Computed values

Compound  Space group  System  Theory  Remark  Result
SrCaSb  I4/mmm  at 8 GPa  DFT (PBEsol)  -  frequency of the lowest Γ-point optical mode (negative values denote imaginary frequencies) 67.67 1/cm
Sc2RuCd2  I4/mmm  on the lattice of Sc2RuZn2  r2SCAN meta-GGA  -  frequency of the lowest Γ-point optical mode (negative values denote imaginary frequencies) 121.6 1/cm
Cs2SrZnI2Br4  I4/mmm  -  DFT (PBEsol)  -  frequency of the lowest Γ-point optical mode (negative values denote imaginary frequencies) -27.60 1/cm
Lu2NiZnSi2  Pmm2  -  PET-OMat-S (machine-learned potential)  -  frequency of the lowest Γ-point optical mode (negative values denote imaginary frequencies) 80.61 1/cm
MnFeZn₄  P4/mmm  -  r2SCAN meta-GGA  doubtful  frequency of the lowest Γ-point optical mode (negative values denote imaginary frequencies) 85.98 1/cm
Ba4BiTe2I  I4/mmm  -  r2SCAN meta-GGA  -  frequency of the lowest Γ-point optical mode (negative values denote imaginary frequencies) 39.05 1/cm
B2 PdCu  Pm-3m  biaxial ε∥ = -0.5%, (111) plane  HSE06 hybrid DFT  -  frequency of the lowest Γ-point optical mode (negative values denote imaginary frequencies) 205.7 1/cm
ordered Mg₀.₂₅Zn₀.₇₅S₀.₇₅Te₀.₂₅  Pmn2₁  -  r²SCAN+D4  -  frequency of the lowest Γ-point optical mode (negative values denote imaginary frequencies) 55.32 1/cm; mean high-frequency relative permittivity 5.513; long-wavelength index of refraction (isotropic average) 2.348